First-principles data

1. Ge3TeSe2 (space group C2/m): r2SCAN+rVV10 bulk modulus K 29 GPa
2. Na2MgGeO4 (space group Pc): DD-r2SCANH with spin-orbit coupling calculated band gap 7.48 eV